Computed values

germanium (100) surface in the 2×1 reconstruction with one hydrogen atom at each end of every dimer, etch step (*Ge)GeH3 + H(g) → *Ge• + GeH4(g) (H• breaking the last Ge-Ge back bond; once the site has reacted with 2 H2), simulation cell of 1.28 nm² by r2SCAN+rVV10 (remark: may include the relief of strain in an etched pit) → zero-point contribution to ΔE_rxn from separated reactants to separated products 0.16 eV
gaseous Ir(dmae), name: (2-dimethylaminoethoxo)iridium by ωB97M-V//ωB97X-D3(BJ) → triplet energy relative to the singlet (without ZPE) 0.24 eV
NiHCl adsorbed on Al/Ni-terminated NiAl(110) by RPBE//rev-vdW-DF2 (remark: the same calculation in rev-vdW-DF2 missed its lab check) → formation energy with respect to solid Ni and gas-phase HCl -0.51 eV
amorphous In-Ga-Zn-O (In:Ga:Zn = 5:1:3), Zn atom (bonded to 4 O at 1.94 to 2.00 Å), defect-free quenched configuration #3 by r2SCAN with semicore states (remark: such values missed their lab check; a learned potential made the glass) → ⁶⁷Zn quadrupole coupling constant (C_Q) 13.2 MHz
gas-phase reaction [Be(OH)2]2 → 2 Be(OH)2 by ωB97M-V//PBE0-D3(BJ) (remark: not checked against measurements) → dissociation enthalpy ΔH at 298 K 211.4 kJ mol⁻¹, ΔrG (298 K, 1 bar) 159 kJ mol⁻¹, ΔrG (500 K, 1 bar) 122 kJ mol⁻¹, ΔrG (700 K, 1 bar) 85 kJ mol⁻¹
AlN, point defect N_{i}, ground-state configuration in each charge state by HSE06 (remark: not checked against measurements) → P_min (q = -1, EF at VBM), lowest principal value of the elastic dipole tensor Pij (P > 0 for expansion) 5.2 eV, middle principal elastic dipole moment at charge -1, Fermi level at VBM (sign convention: positive expands the crystal) 12.9 eV, highest principal component of the elastic dipole tensor, P_max (charge state -1, Fermi level at the valence band maximum, positive for expansion of the host) 23.7 eV
six-coordinate site of α-AlF3(01-12), ligand transfer F* + TiCl4 → Cl* + TiFCl3, which hands Cl to a top Al atom (originally bonded to 6 F), surface area of 1.92 nm² per cell by r2SCAN+rVV10 → d(Cl–Al) of the new bond in the product 2.14 Å
reaction of adsorbed H2O with adsorbed Cl to form adsorbed HCl and adsorbed OH on the Si-terminated (112) surface of MoSi2 in the tetragonal structure by harmonic transition-state theory on optB88-vdW//rev-vdW-DF2 (remark: the same calculation in rev-vdW-DF2 missed its lab check on barriers) → log10 of the reverse rate coefficient in s⁻¹ per surface site at 300 °C, for unit coverages of the reacting species 11.7
iron substituting for tungsten next to one hydrogen adatom in free-standing monolayer 2H-WSe2 by r2SCAN+rVV10 → most stable charge state for EF at midgap 0.00 e
gaseous GeMe3(SMe)⁺, doublet, cation of: (methanethiolato)trimethylgermane by ωB97X-D3(BJ) → stockholder (Hirshfeld) charge on Ge 0.46 e, charge per CH3 ligand (Hirshfeld) 0.02 e, Hirshfeld charge on the methanethiolato ligand 0.49 e, Hirshfeld Nα − Nβ for the Ge atom 0.02, Hirshfeld ρs per Me ligand 0.02, Hirshfeld spin population on the methanethiolato ligand 0.94
Ir(111), with a quarter layer of O in fcc hollows (2×2), etch step *Ir + *OH + HCl(g) → *Ir-Cl + H2O(g) (HCl turning OH into H2O; once the site has reacted with 1 HCl), surface area of 1.02 nm² per cell by rev-vdW-DF2//r2SCAN+rVV10 (remark: not checked against measurements; a better way to the gas may need less) → reaction energy of the product desorption step 0.91 eV
Ni3Si2 (Cmcm) by rev-vdW-DF2 → average volume per atom 11 Å³/atom
the gas-phase reaction CH3CH(CH3)NHCCH → CH3CHCH3 + CHCNH by r2SCAN-D4//PBE0-D3(BJ) (remark: not checked against measurements) → molar enthalpy of reaction at 298 K 234.5 kJ mol⁻¹
gaseous VCl3(NMe2), name: trichloro(dimethylamido)vanadium by ωB97M-V//ωB97X-D3(BJ) (remark: not checked against measurements; the double hybrid and the other functionals disagree) → IE_ad 8.59 eV
gas-phase dissociative ionization e⁻ + SiH3CH2SiH2Me → SiH3CHSiH2CH3⁺ (rearranged) + H + 2 e⁻, parent molecule: 1,3-disilabutane by CCSD(T)//ωB97X-D3(BJ) (remark: not checked against measurements) → thermochemical onset at 0 K 10.23 eV
vacant O site near the interface of the Hf0.5Zr0.5O2/SiO2 stack on the (001) face of Si, 1.7 Å into the amorphous SiO2 from interface 3, the second interface of SiO2 with Hf0.5Zr0.5O2, at a site bonded to 2 Si by TASK (remark: one site in one model; shallow levels aren't counted) → most stable charge state over the full Si bandgap 0.00 e
gaseous Rh(PF3)3, name: tris(trifluorophosphine)rhodium by ωB97M-V//ωB97X-D3(BJ) → Rh 4d character of the excess-electron orbital in the relaxed anion 54 %, P 3p character of the excess-electron orbital in the relaxed anion 19 %, P 3s character of the excess-electron orbital in the relaxed anion 13 %, F 2p character of the excess-electron orbital in the relaxed anion 8 %, share of the attached electron's orbital in the relaxed anion not accounted for by the isolated atoms' occupied shells 6 %, RMS radius of the excess-electron orbital in the relaxed anion 1.7 Å
H2O on bare beta-Ga2O3(010), molecularly adsorbed at 0.73 per nm² by r2SCAN+rVV10 (remark: the surface is metastable, as it has a lower form) → adsorbate net charge from Bader analysis 0.03 e, change in vacuum level on adsorption -0.41 eV
W(110) (clean surface), bis(cyclopentadienyl)dimethylhafnium adsorbed on a full inhibitor layer of acetic acid (bound by AcOH → C2H3O2* + ½ H2; 7.4 per nm²), A = 1.48 nm² per cell by optB88-vdW//r2SCAN+rVV10 (remark: not checked against measurements) → molecular adsorption energy (negative if bound) -0.63 eV
the gas-phase dissociation GeHBr3 → GeHBr2 + Br by r2SCAN-D4//ωB97X-D3(BJ) (remark: not checked against measurements) → energy required to break the bond at T = 0 K 3.23 eV
O impurity at the coincidence interface of (110)-oriented Mo and (0001)-oriented Ti, 1.05 nm² of interface per solute atom, supercell with 15:14 surface cells, rotation angle 0.4°, in-plane strains in Ti of 1.4% and -0.6% by PBEsol (remark: not checked against measurements; an idealized interface, with no sites tried inside the Ti; the partner has distorted; a lower, rearranged form isn't counted) → lowest segregation energy, referenced to an interstitial site in bulk Mo (negative values favour segregation) -4.68 eV
the gas-phase ligand exchange MoF6 + Al(N(CH3)2)3 → Mo(N(CH3)2)F5 + Al(N(CH3)2)2F by PBE0-D3(BJ)//ωB97X-D3(BJ) (remark: not checked against measurements) → 298 K enthalpy of the transition structure for elementary step 2 of 2 on the singlet PES relative to infinitely separated reactants -116.3 kJ mol⁻¹
V_O + S near the interface of a-HfO2 on a-In3GaZn2O8, 0.5 Å deep in a-In3GaZn2O8, measured from interface 1 by TASK (remark: one site in one model; shallow levels aren't counted; includes a wider rearrangement of the stack) → stable charge state at the VBM of amorphous In3GaZn2O8 4 e, equilibrium defect charge in the n-type limit, EF = EC of amorphous In3GaZn2O8 0.00 e
wurtzite AlN with Sr on 8.33% of the cation sites and Ge on 8.33% of the cation sites, stress-free, one quasi-random Al40Sr4Ge4N48 cell by PBEsol (remark: the same calculation in r2SCAN+rVV10 missed its lab check) → ε∞ perpendicular to c 4.98, high-frequency relative permittivity ε∞ along c 5.16